DFT results

With r2SCAN, we obtain for rock-salt MgSe (Fm-3m) (+3.6% uniaxial strain along [001]) a density ρ of 4.103 g/cm³, a mean nearest-neighbour distance of 2.715 Å, a shortest bond length from Se to its first coordination sphere of 2.715 Å, a d_max from Se to its first coordination shell of 2.835 Å and a mean transverse strain ε_trans of -0.755 %. When unstrained MgSe (rock salt, Fm-3m) is measured, the density is 4.21 g/cm³.

Calculations on CsSrCO3F (P-6m2) with vdW-DF2 yield an elastic stiffness coefficient c33 of 81.66 GPa, an elastic stiffness coefficient c44 of 14.60 GPa, a ν_VRH of 0.308, a longitudinal wave speed cL in a polycrystal of 4.337 km/s, a polycrystalline transverse sound velocity of 2.286 km/s and a ΘD (elastic) of 287.0 K.